Calculated properties

PBEsol gives randomly placed Pt atoms on Ti sites in TiSi2 in Fddd (11.9 per 100 lattice sites, or 36% of the Ti sites) (remark: many defects may have changed form on relaxing; a cell changed shape, which a film might not allow) a shortest distance from Pt to the nearest Pt of 2.86 Å, a shortest distance from Pt to the nearest Ti of 2.77 Å, a shortest distance from Pt to the nearest Si of 2.32 Å, a shortest distance from Ti to the nearest Ti of 3.05 Å, a shortest distance from Ti to the nearest Si of 2.42 Å and a shortest distance from Si to the nearest Si of 2.33 Å.